Calculated properties

* WZ AlAs: SCAN bulk modulus 77 GPa; vs measured: AlAs (zincblende, F-43m): bulk modulus 77 GPa
* Ga4As3N in #215: CHGNet 0.3.0 (machine-learned potential) bulk modulus 41 GPa
* Ti2CaBaO6 in #160: rigid-ion Morse (force field) (remark: doubtful) bulk modulus 168 GPa
* ScYO3 in #194: MACE-MPA-0 (machine-learned potential) bulk modulus 140 GPa
* Ir4SiGe3 in R3: r²SCAN bulk modulus 231 GPa
* Ga2Al3P2As3 in R3m: MACE-MPA-0 (machine-learned potential) bulk modulus 82 GPa
* Au4Co in #2: PET-OMat-S (machine-learned potential) bulk modulus 136 GPa
* HgCd4S5 in #82: PBE bulk modulus 53 GPa